Computed values

When the reaction C2H6ClSi* + H2 → C2H7ClSi + H* at a full inhibitor layer of dichlorodimethylsilane (bound by SiMe2Cl2 + H* → SiC2H6Cl* + HCl; 2.8 per nm²) on amorphous SiO2 with 4.1 OH per nm² (1.45 nm² cell) is calculated with rev-vdW-DF2//r²SCAN+rVV10 (remark: r2SCAN+rVV10 missed its lab check on layers' densities and losses; one patch of a glass that a learned potential made; the slab has a lower form), the E_a from the adsorbed state is 2.49 eV, the E_TS relative to the separated reactants is 2.42 eV, the reaction energy from the separated reactants to the adsorbed products is 0.92 eV, the ΔE_rxn (separated reactants → separated products) is 1.26 eV and the energy required to desorb the gaseous product is 0.34 eV.

When the reaction C4H9S* + H2O → BuSH + OH* at a full inhibitor layer of butanethiol (bound by BuSH + OH* → C4H9S* + H2O; 5.7 per nm²) on wurtzite CoO(0001) with 5.7 bridging OH per nm² (a model of cobalt's native oxide) (1.40 nm² cell) is calculated with optB88-vdW//r²SCAN+rVV10 (remark: r2SCAN+rVV10 missed its lab check on layers' densities and losses; includes a rearrangement of the surface; this method nearly closes the oxide's gap), the E_a from the adsorbed state is 0.28 eV.

We ran optB88-vdW//r²SCAN+rVV10 on the reaction C7H18NO3Si* + H* → C7H19NO3Si at a full inhibitor layer of (3-aminopropyl)triethoxysilane (bound by APTES + H* → SiC7H18NO2* + C2H6O; 1.7 per nm²) on amorphous HfO2 with 6.7 OH per nm² (1.19 nm² cell) (remark: r2SCAN+rVV10 missed its lab check on layers' densities and losses; one patch of a glass that a learned potential made; the reference surface relaxed to a lower form) and found that its activation energy is 1.26 eV, its reaction energy to the adsorbed products is 1.09 eV, its energy of reaction to the separated products is 4.11 eV and its energy required to desorb the gaseous product is 3.02 eV.

We ran optB88-vdW//r²SCAN+rVV10 on the reaction [C5H7O2]* + Mo(cht)(CO)3 → [C5H7O2]Mo(cht)(CO)2* + CO (Mo(cht)(CO)3 = tricarbonyl(cycloheptatriene)molybdenum) at a full inhibitor layer of acetylacetone (enol) (bound by Hacac → C5H7O2* + ½ H2; 3.4 per nm²) on clean TiN (100) facet (supercell area of 1.78 nm²) (remark: not checked against measurements; from a constrained structure, not a true saddle; its electronic state is in doubt) and found that its E_a from the adsorbed state is 5.35 eV.